{"compound": "BaSrCuGe", "space_group": "No. 160", "method": "r²SCAN", "near-Fermi-level density of states (DOS, window half-width ≈ 0.2 eV) [states/eV per atom]": 0.671, "average Fermi velocity [10⁵ m/s]": 3.128}
{"compound": "In3Ga3AlP7", "space_group": "No. 160", "system": "substitutional Cd on the In site (site 3 of 3), 1 in 9", "method": "MACE-MPA-0 (machine-learned potential)", "substitutional energy [eV]": 0.34}
{"compound": "LiAgCl2", "space_group": "No. 115", "system": "neutral Cl monovacancy, 32-atom cell", "method": "r²SCAN", "net spin magnetisation per cell [Bohr magnetons]": 1, "largest on-site spin moment [Bohr magnetons]": 0.129}
{"compound": "CaF2", "space_group": "Fm-3m", "system": "Ba substituting for Ca, 6.25% Ba", "method": "HSE", "unit-cell parameter a [Å]": 5.518, "⟨dNN⟩ (dopant site, 8-fold coordination) [Å]": 2.571, "change in cell volume per atom [%]": 2.797}